First-principles data

Q: What does DFT (LDA) give for ordered GeS0.25Se0.75 (Pm, #6) (-2% uniaxial strain along [010]) (remark: doubtful: it relaxed to a cell whose proportions differ from the given one's by over 8%)?
A: The orientationally averaged effective hole mass (harmonic average) is 0.352 mₑ, the energy relative to the unstrained structure is 1.806 meV atom⁻¹ and the applied uniaxial stress (σ > 0 for tension) is -1.343 GPa.

Q: What does TASK give for CdAl4Sb4Se (R3m, #160) (+2.4% uniaxial strain along [11-20], other dimensions held)?
A: The orientationally averaged effective hole mass (harmonic average) is 0.272 mₑ.

Q: What does DFT-r2SCAN give for Gd2S3-type Y2O3 (Pnma) (remark: doubtful)?
A: The orientationally averaged effective hole mass (harmonic average) is 1.372 mₑ.

Task: estimate the DFT-r2SCAN result for MgCd2Zn4Te7 (magnesium cadmium zinc telluride) (R3m, #160) (at 1 GPa).
Answer: orientationally averaged effective hole mass (harmonic average) 0.323 mₑ

Task: estimate the DFT (LDA) result for NaYSSe (R3m, #160).
Answer: orientationally averaged effective hole mass (harmonic average) 0.495 mₑ and median optical transition energy E_med 5.378 eV

Q: What does r²SCAN-L give for Cs2PdTeO6 (P-3m1, #164) (remark: doubtful)?
A: The orientationally averaged effective hole mass (harmonic average) is 5.697 mₑ.

Task: estimate the WC result for MgCd2Hg2Se5 (I-4m2) (remark: doubtful: the gap is so narrow that the bands may be inverted).
Answer: orientationally averaged effective hole mass (harmonic average) 0.083 mₑ

Q: What does DFT-HSE06 give for Mg2TeSO8 (P-4m2, #115) (remark: doubtful)?
A: The orientationally averaged effective hole mass (harmonic average) is 3.466 mₑ.

Q: What does mTASK give for O1-nickel dioxide (+3% uniaxial strain along [0001])?
A: The orientationally averaged effective hole mass (harmonic average) is 3.112 mₑ.

Task: estimate the DFT-r2SCAN result for ZnPtF6 (R-3).
Answer: orientationally averaged effective hole mass (harmonic average) 3.226 mₑ, GH 26.96 GPa, VRH-averaged elastic modulus E 66.61 GPa, Poisson's ratio (Hill) 0.236, vL (polycrystal) 3.511 km/s and polycrystalline shear wave velocity 2.065 km/s

Task: estimate the HSE06+D3(BJ) result for NaHSe (sodium hydrogen selenide) (P4mm, #99) (remark: doubtful).
Answer: orientationally averaged effective hole mass (harmonic average) 1.141 mₑ

Task: estimate the DFT-r2SCAN result for Ba2Zn2PBiO (Cm, #8).
Answer: orientationally averaged effective hole mass (harmonic average) 0.214 mₑ

Q: What does rVV10 give for C6H11NSe5 (P1, #1) (remark: doubtful)?
A: The orientationally averaged effective hole mass (harmonic average) is 2.833 mₑ.

Task: estimate the OFR2 result for BaPbSc4O8 (barium lead scandium oxide) (F-43m, #216).
Answer: orientationally averaged effective hole mass (harmonic average) 1.820 mₑ

Task: estimate the DFT-PBEsol result for HfSiO4 (hafnium silicate) (P-4m2, #115).
Answer: orientationally averaged effective hole mass (harmonic average) 3.420 mₑ

Q: What does DFT (LDA) give for ZrTeSe4 (C2/m, #12) (-1.5% biaxial strain in the (100) plane)?
A: The orientationally averaged effective hole mass (harmonic average) is 0.096 mₑ, the energy relative to the unstrained structure is 4.285 meV atom⁻¹ and the direction-averaged in-plane stress σip (positive for tension) is -1.843 GPa.